Within B3LYP-D4/C-PCM, the transition state in the aqueous oxidation of the Si-Ge bond of SiH(SiH3)2-GeH3 (a cluster model of SiGe) by peracetic acid (3 further explicit waters, etchant at 1 mol/L, one-step oxidation; at this point: Si-O forms, Ge-O forms, Si-Ge breaks, O-O breaks and 2 H transfers) is found to have a silicon–germanium separation along the bond to the leaving group of 2.484 Å, a magnitude of the imaginary wavenumber of 508 cm⁻¹, a Si-O distance (forming bond) of 1.839 Å and an entering group–reaction centre–leaving group angle of 74 degrees. the second intermediate in the aqueous cleavage of the Si-Ge bond of SiH2F-GeH3 (a cluster model of SiGe) by HF (3 further explicit waters, etchant at 1 mol/L, associative path; at this point: with the bond broken and a new group on the center) was studied in B3LYP-D4/C-PCM, where its silicon–germanium separation along the bond to the leaving group equals 3.638 Å. Within B3LYP-D4/C-PCM, the first transition state in the aqueous cleavage of the Si-Ge bond of SiH2(OH)-GeH3 (a cluster model of SiGe) by water (3 further explicit waters, in pure water, associative path; at this point: Si-O forms and 2 H transfers) is found to have a silicon–germanium separation along the bond to the leaving group of 2.631 Å, a magnitude of the imaginary wavenumber of 292 cm⁻¹, a Si-O distance (forming bond) of 1.778 Å and an entering group–reaction centre–leaving group angle of 176 degrees. Within B3LYP-D4/C-PCM, the intermediate in the aqueous cleavage of the Si-Ge bond of SiH-Ge at a corner of a ten-atom cage cut from silicon and capped with H, as on a (111) face, with Si elsewhere (a cluster model of SiGe) by OH⁻ (3 further explicit waters, etchant at 1 mol/L, direct path with no adduct; at this point: with the bond broken and a new group on the center) is found to have a silicon–germanium separation along the bond to the leaving group of 3.133 Å, a silicon–oxygen distance in the new bond of 1.715 Å and a bond angle between the newly attached and departing groups of 177 degrees. the TS1 structure on the aqueous-phase pathway for Si–Ge scission of SiH(GeH₃)(OH)-GeH₃ (a molecular model of SiGe) by the HF₂⁻ anion (3 further explicit waters, etchant at 1 mol/L, associative path; at this point: Si-F forms) was studied in B3LYP-D4/C-PCM, where its silicon–germanium separation along the bond to the leaving group equals 2.401 Å, its magnitude of the imaginary wavenumber equals 100 cm⁻¹, its Si-F distance (forming bond) equals 2.130 Å and its entering group–reaction centre–leaving group angle equals 82 degrees. Within B3LYP-D4/C-PCM, the intermediate in the aqueous cleavage of the Si-Ge bond of SiH2(GeH3)-GeH3 (a cluster model of SiGe) by water (helped by H3PO4) (3 further explicit waters, etchant at 1 mol/L, direct path with no adduct; at this point: with the bond broken and a new group on the center) (remark: a structure keeps a stray imaginary mode) is found to have a silicon–germanium separation along the bond to the leaving group of 4.158 Å, a silicon–oxygen distance in the new bond of 1.707 Å and a bond angle between the newly attached and departing groups of 101 degrees. Within B3LYP-D4/C-PCM, the third transition state in the aqueous cleavage of the Si-Ge bond of Si(OSiH3)2(GeH3)-GeH3 (a cluster model of SiGe under its native oxide) by HF2⁻ (3 further explicit waters, etchant at 1 mol/L, associative path; at this point: H transfer) is found to have a silicon–germanium separation along the bond to the leaving group of 4.173 Å and a magnitude of the imaginary wavenumber of 905 cm⁻¹. Within B3LYP-D4/C-PCM, the 2nd intermediate of Si-Ge scission in SiGe wet etching (etchant HF, water solvent, cluster model Si(GeH₃)₃-GeH₃) (3 further explicit waters, etchant at 1 mol/L, associative path; at this point: with the bond broken and a new group on the center) is found to have a silicon–germanium separation along the bond to the leaving group of 3.850 Å, a silicon–fluorine distance in the new bond of 1.677 Å and a bond angle between the newly attached and departing groups of 177 degrees. Within B3LYP-D4/C-PCM, the second transition state of Si-Ge bond breaking during aqueous etching of SiGe with HF (modeled by the SiH₂(OH)-Ge(SiH₃)₃ cluster) (3 further explicit waters, etchant at 1 mol/L, associative path; at this point: Si-Ge breaks) (remark: the vibrations don't confirm a saddle) is found to have a silicon–germanium separation along the bond to the leaving group of 3.500 Å and a magnitude of the imaginary wavenumber of 28 cm⁻¹. Within B3LYP-D4/C-PCM, the first activated complex in the rupture of the Si-Ge bond of the SiGe model cluster Si(GeH₃)(OH)₂-GeH₃ by the combined action of HF and H₃O⁺ in aqueous medium (3 further explicit waters, etchant at 1 mol/L, its parts already together, associative path; at this point: Si-F forms and H transfer) is found to have a silicon–germanium separation along the bond to the leaving group of 2.430 Å, a magnitude of the imaginary wavenumber of 148 cm⁻¹, a Si-F distance (forming bond) of 2.098 Å and an entering group–reaction centre–leaving group angle of 176 degrees. the second intermediate in the aqueous cleavage of the Si-Ge bond of Si(GeH3)(OH)2-GeH3 (a cluster model of SiGe) by F⁻ with NH4⁺ (3 further explicit waters, etchant at 1 mol/L, its parts already together, associative path; at this point: with the bond broken and a new group on the center) was studied in B3LYP-D4/C-PCM, where its silicon–germanium separation along the bond to the leaving group equals 4.776 Å, its silicon–fluorine distance in the new bond equals 1.629 Å and its bond angle between the newly attached and departing groups equals 49 degrees. Within B3LYP-D4/C-PCM, INT2 for Si–Ge bond cleavage in SiH(OH)₂-GeH₃ (SiGe cluster model) by aqueous OH⁻ (3 further explicit waters, etchant at 1 mol/L, associative path; at this point: with the bond broken and a new group on the center) is found to have a silicon–germanium separation along the bond to the leaving group of 4.258 Å. Within B3LYP-D4/C-PCM, the second transition state in the aqueous oxidation of the Si-Ge bond of SiH2(GeH3)-GeH3 (a cluster model of SiGe) by H2O2 with NH3 (3 further explicit waters, etchant at 1 mol/L, its parts already together, multistep oxidation; at this point: Ge-O forms, Si-Ge breaks, O-O breaks and 2 H transfers) is found to have a silicon–germanium separation along the bond to the leaving group of 2.606 Å and a magnitude of the imaginary wavenumber of 428 cm⁻¹. Within B3LYP-D4/C-PCM, the first intermediate in the aqueous cleavage of the Si-Ge bond of Si(GeH3)2F-GeH3 (a cluster model of SiGe) by HF2⁻ (3 further explicit waters, etchant at 1 mol/L, associative path; at this point: adduct) is found to have a silicon–germanium separation along the bond to the leaving group of 2.397 Å. Within B3LYP-D4/C-PCM, the first intermediate in the aqueous cleavage of the Si-Ge bond of Si(OH)3-GeH3 (a cluster model of SiGe) by water (3 further explicit waters, in pure water, associative path; at this point: adduct) is found to have a silicon–germanium separation along the bond to the leaving group of 2.395 Å. Within B3LYP-D4/C-PCM, aqueous SiH(GeH3)F-GeH3 (before any attack on the bond shown by the dash) is found to have a silicon–germanium separation along the bond to the leaving group of 2.393 Å.